Calculated properties

formula & space group & case & functional & remark & result \\
\hline
orthorhombic magnesium silicon nitride & - & +1.6% biaxial strain in the (001) plane, other dimensions held & r2SCAN meta-GGA & - & energy relative to the unstrained structure 7.779 meV per atom; average in-plane stress (tensile positive) 7.091 GPa \\
Sc$_{3}$In$_{3}$Al$_{2}$N$_{8}$ & P2/m, monoclinic & -2% uniaxial strain along [010] & r2SCAN meta-GGA & - & energy relative to the unstrained structure 4.950 meV per atom; uniaxial stress σ (positive in tension) -7.269 GPa \\
ScInAlN$_{3}$ & P3m1, trigonal & -2.25% uniaxial strain along [1-100], other dimensions held & TPSS & - & energy relative to the unstrained structure 7.637 meV per atom; uniaxial stress σ (positive in tension) -9.471 GPa \\
1T-HfSe2 & P-3m1 & -2.4% uniaxial strain along [11-20], other dimensions held & r2SCAN+D3(BJ) & - & energy relative to the unstrained structure 6.255 meV per atom; uniaxial stress σ (positive in tension) -3.311 GPa \\
Na$_{2}$TlInBr$_{4}$ & P2/m, monoclinic & +3% uniaxial strain along [100] & GGA-PBEsol & - & energy relative to the unstrained structure 1.289 meV per atom; uniaxial stress σ (positive in tension) 0.461 GPa \\
CdZn$_{2}$In$_{2}$O$_{6}$ & R3m, rhombohedral & -3% biaxial strain in the (11-20) plane & r2SCAN+D3(BJ)-ATM & - & energy relative to the unstrained structure 12.54 meV per atom; average in-plane stress (tensile positive) -4.845 GPa \\
potassium lanthanum sulfide & R$\bar{3}$m, rhombohedral & -1.5% uniaxial strain along [1-100] & SOGGA & - & energy relative to the unstrained structure 1.378 meV per atom; uniaxial stress σ (positive in tension) -1.008 GPa \\
MgCdPt$_{2}$In$_{2}$ & P$\bar{4}$m2, tetragonal & +2% biaxial strain in the (001) plane & HSEsol & doubtful & energy relative to the unstrained structure 4.933 meV per atom \\
lithium iodide & P$\bar{3}$m1, trigonal & +1% uniaxial strain along [1-100], other dimensions held & vdW-DF2 & - & energy relative to the unstrained structure 0.182 meV per atom; uniaxial stress σ (positive in tension) 0.214 GPa \\
wurtzite zinc telluride & P6$_{3}$mc, hexagonal & -2.4% biaxial strain in the (10-10) plane & PET-MAD-S 1.6 (machine-learned potential) & - & energy relative to the unstrained structure 9.495 meV per atom; average in-plane stress (tensile positive) -2.291 GPa \\
Zn$_{3}$CdO$_{2}$S$_{2}$ & C2, monoclinic & +2% biaxial strain in the (001) plane & r2SCAN meta-GGA & - & energy relative to the unstrained structure 4.487 meV per atom; average in-plane stress (tensile positive) 2.196 GPa \\
2H-tungsten diselenide & P6$_{3}$/mmc, hexagonal & +2.25% biaxial strain in the (0001) plane, other dimensions held & GFN1-xTB (tight binding) & - & energy relative to the unstrained structure 11.77 meV per atom; average in-plane stress (tensile positive) 4.288 GPa \\
aluminum antimonide & P6$_{3}$/mmc, hexagonal & +2% biaxial strain in the (0001) plane & HSE06 hybrid DFT & doubtful & energy relative to the unstrained structure 5.207 meV per atom \\
tin carbide & P3m1, trigonal & +1.6% biaxial strain in the (0001) plane & GGA-PBEsol & - & energy relative to the unstrained structure 8.071 meV per atom; average in-plane stress (tensile positive) 4.929 GPa \\
TlSbF$_{4}$ & C2, monoclinic & +2% biaxial strain in the (001) plane, other dimensions held & MACE-MPA-0 (machine-learned potential) & - & energy relative to the unstrained structure 1.158 meV per atom; average in-plane stress (tensile positive) 0.389 GPa \\
CuPb2As3 & Cc & +1.5% biaxial strain in the (010) plane & PET-MAD-S 1.6 (machine-learned potential) & - & energy relative to the unstrained structure 3.287 meV per atom; average in-plane stress (tensile positive) 1.253 GPa \\